Simulation summary

r2SCAN ΔSCF on r2SCAN+rVV10 geometries gives a surface Ta atom (bonded to 5 N and H, and to C of the adsorbate; 0.7 Å below the adsorbate-free surface's top heavy atom) beside intact adsorbed SiMe3(NHSiMe3) on TaN(100) (cubic, clean, distorted) (coverage 0.65 per nm²) (remark: its lab check passed, but had no case like this; the thin slab distorts; the surface is metastable, as it has a lower form; the slab is probably too thin, so it may be 0.4 eV off; its calibration, in a metal, may not carry over; at best metastable, as a reacted form is lower) a core-level Ta 4f7/2 binding energy (from the Fermi level, calibrated to one measured line) of 23.85 eV.